We ran LDA on W2SSeTe2 (#156) (at 2 GPa) and found that its mean atomic volume is 20.1 Å3/atom.
When Lu2InGaO6 (#187) is calculated with PBEsol, the theoretical density is 8.300 g/cc, the average nearest-neighbour interatomic distance is 2.044 Å, the length of lattice vector a is 3.513 Å, the cell parameter along the c axis is 11.81 Å and the average Lu-site bond length (6 nearest neighbors) is 2.237 Å.
We ran r²SCAN+rVV10 on ZnAl2P2I2 (#160) (at 3 GPa) and found that its theoretical bandgap is 0.00 eV.
When HfNb2VO8 (#65) (uniaxial strain ε = +0.8% along [001]) is calculated with optB86b-vdW, the net magnetization is 0.23 μ_B/atom.